Simulation summary

When the (100) surface of tantalum nickel germanide (TaNiGe) in Pnma (6.2 Å thick) is calculated with DFT (r2SCAN), the mean distance to the closest neighbouring atom is 2.413 Å, the separation of the film's two opposite outermost atomic planes is 5.932 Å and the shortest interatomic distance is 2.272 Å.
We ran DFT (r2SCAN) on a neutral As-on-Ga antisite defect (next to 3 P and 1 Sb) in Ga₄PAsSb₂ in R3m (32-atom supercell) and found that its average outward movement of the atoms coordinating the defect site is 0.092 Å and its largest displacement of a host atom is 0.143 Å.
When substitutional Sn on the Al site in intermetallic CaNbIr₂Al in I4̄m2 (substitution level 1/5) is calculated with OFR2 (remark: doubtful: it includes the strain energy of another functional's geometry), the substitution energy E_sub is 0.96 eV.
When substitutional Li on the Ga site in intermetallic Fe₄GaAl₅ in P4/mmm (substitution level 1/4) is calculated with DFT-PBEsol, the lattice parameter a is 2.886 Å, the lattice constant c is 14.70 Å, the avg. dopant–NN distance (14 neighbors) is 2.834 Å and the relative variation of the volume per atom is 0.007 %.